{"compound": "amorphous InGaZnO_x (In/Ga/Zn molar ratio 4/2/3)", "system": "O atom (bonded to 2 In and 2 Zn; 3.33 Å from the defect) at an O vacancy (charge 0; the missing O was bonded to 2 In and 2 Zn; nearest metals In at 1.7 Å, In at 2.2 Å, Zn at 2.2 Å, Zn at 2.6 Å and In at 3.4 Å)", "method": "r²SCAN", "remark": "not checked against measurements; a learned potential made the glass; with the core hole its sign may differ", "initial-state O 1s binding-energy shift (relative to its element's mean in the defect-free film) [eV]": -0.09, "initial-state O 1s binding-energy shift (relative to the same atom without the defect) [eV]": -0.03}
{"compound": "the aqueous cleavage of the Si-O bond of Si(OSiH3)(OH)2-OSiH3 (a cluster model of SiO2) by HF", "system": "6 further explicit waters, etchant at 1 mol/L, associative path", "method": "r2SCAN-D4/SMD//B3LYP-D4", "remark": "this method missed its lab check", "Gibbs energy of the reactant complex relative to the separated reactants (25 °C) [kJ/mol]": 10.3, "Gibbs energy of the first transition state relative to the separated reactants (Si-F forms, 25 °C) [kJ/mol]": 52.1, "Gibbs energy of the first intermediate relative to the separated reactants (adduct, 25 °C) [kJ/mol]": 32.6, "Gibbs energy of the second transition state relative to the separated reactants (2 H transfers, 25 °C) [kJ/mol]": 33.6, "Gibbs energy of the second intermediate relative to the separated reactants (adduct, 25 °C) [kJ/mol]": 37.0, "Gibbs energy of the product complex relative to the separated reactants (25 °C) [kJ/mol]": 13.2}
{"compound": "α-aluminum oxide", "system": "Zn at the Al position (Zn_Al), charge +1, spin 1, about C3 symmetry, nucleus: Al with 6 O at 1.84 to 1.96 Å, 1.9 Å from the atom with the most spin, mean of 3 alike", "method": "HSE06", "remark": "the isotropic part lacks core polarization", "isotropic ²⁷Al hyperfine coupling a [MHz]": -7.07, "axial ²⁷Al hyperfine coupling b (A∥ = a + 2b) [MHz]": 0.30}
{"compound": "a-SiO₂ with a surface OH coverage of 4.1 per nm²", "system": "(cyclopentadienyl)tris(dimethylamido)hafnium adsorbed on a full inhibitor layer of butylphosphonic acid (bound by BuPO3H2 + OH* → PC4H10O3* + H2O; 3.4 per nm²), slab cell with a surface area of 1.45 nm²", "method": "HSE06-D3(BJ)//r2SCAN+rVV10", "remark": "not checked against measurements; one patch of a glass that a learned potential made; the slab has a lower form", "molecular adsorption energy (negative if bound) [eV]": -0.86}
{"compound": "amorphous In-Ga-Zn oxide (In:Ga:Zn = 1:2:1)", "system": "Zn atom (neighbours O at 1.89, 1.95 and 1.97 Å; nearest metal Ga at 2.85 Å; 1.75 Å from the defect) at an O vacancy (charge +1; the missing O was bonded to 2 Ga and 1 Zn; nearest metals Zn at 1.8 Å, Ga at 1.8 Å, Ga at 2.9 Å, Ga at 3.2 Å and Ga at 3.2 Å)", "method": "LAK on r2SCAN geometries", "remark": "a learned potential made the glass; this form is never the stable one in HSE06", "net s spin on the atom (in its PAW sphere) [electrons]": 0.018, "net p spin on the atom (in its PAW sphere) [electrons]": 0.035, "net d spin on the atom (in its PAW sphere) [electrons]": 0.019}
{"compound": "elementary step SiBr₂I₂* → SiBr₂I* + I* on Si-terminated MoSi₂(10-11) (hexagonal phase)", "method": "RPBE//rev-vdW-DF2", "remark": "the surface itself rearranges; no saddle, as the path falls straight to the products; the reactant is unbound in this method, so this means little", "energy of the proposed path's top above the adsorbed reactant [eV]": 0.38}
{"compound": "Al/Co-terminated CoAl(110): Al(Me-amd)I2* -> AlI₂* + Me-amd*", "system": "Me-amd: N,N'-dimethylacetamidinate", "method": "r2SCAN+rVV10//rev-vdW-DF2", "remark": "this method puts whole depositions too far uphill; an adsorbate has partly split; a bond is so stretched that an adsorbate may be little more than its pieces; the slab's lower magnetic state isn't used", "reaction energy (each species adsorbed separately) [eV]": 0.46}
{"compound": "an O vacancy near the interface of amorphous La2O3 on amorphous SiO2", "system": "0.3 Å into the amorphous SiO2 from interface 1, total charge +1, reaction: H in the O vacancy → the vacancy + H on a nearby anion", "method": "r2SCAN + harmonic transition-state theory", "remark": "one path at one site in one model; only H's modes are counted; no tunnelling; not checked against measurements", "kinetic isotope effect on the forward rate, hydrogen over deuterium (at 125 °C)": 2.3, "kinetic isotope effect on the forward rate, hydrogen over deuterium (at 400 °C)": 1.8}
{"compound": "bare Cu(111) slab", "system": "surface Cu atom (bonded to 9 Cu, and to Cl of the adsorbate; 0.1 Å above the adsorbate-free surface's top heavy atom; one of 2 alike) beside intact adsorbed SbCl3, adsorbate coverage of 1.14 per nm²", "method": "r2SCAN on r2SCAN+rVV10 geometries", "remark": "at best metastable, as a reacted form is lower", "Bader charge of Cu (ground state) [e]": 0.08, "Bader charge of Cu (with the core hole, counting its charge) [e]": 0.58}
{"compound": "perovskite SrTiO3 with 4 Ca for Sr in 8 formula units", "system": "one quasi-random cell, (001) film clamped to the lattice of SrVO3, space group Pm, pseudocubic axes a ≤ b", "method": "PBEsol on r2SCAN+rVV10 geometries", "remark": "not checked against measurements; for one orientation of the dopants", "mean Born effective charge of Sr along a [e]": 2.52, "mean Born effective charge of Sr along b [e]": 2.48, "mean Born effective charge of Sr along c [e]": 2.59, "mean Born effective charge of Ca along a [e]": 2.48, "mean Born effective charge of Ca along b [e]": 2.61, "mean Born effective charge of Ca along c [e]": 2.48}
{"compound": "amorphous HfO₂ surface at a coverage of 6.7 OH per nm²", "system": "O atom (in Cl4MoO; bonded to Mo) of reacted MoOCl4 (split into Cl3MoO (on O) and Cl (on Hf)), adsorbate coverage of 0.84 per nm²", "method": "HSE06 ΔSCF on r2SCAN+rVV10 geometries", "remark": "its lab check passed, but had no case like this; one small patch, and a learned potential made the glass; other products may be lower; less sure, as electrons probably drifted into a level that the hole pulls down", "core-level O 1s binding energy (from the vacuum level of the adsorbate-free surface, calibrated to one measured line) [eV]": 536.32, "core-level O 1s binding-energy shift (relative to the substrate's own line) [eV]": 1.97}
{"compound": "first transition state in the aqueous oxidation of the Si-Si bond of SiH2(OH)-Si(SiH3)3 (a cluster model of silicon) by H2O2", "system": "3 further explicit waters, etchant at 1 mol/L, multistep oxidation; at this point: Si-O forms and H transfer", "method": "B3LYP-D4/C-PCM", "Si-Si distance (bond to the leaving group) [Å]": 2.367, "magnitude of the imaginary frequency [cm-1]": 348, "Si-O distance (forming bond) [Å]": 1.999, "angle between the forming bond and the bond to the leaving group [degrees]": 85}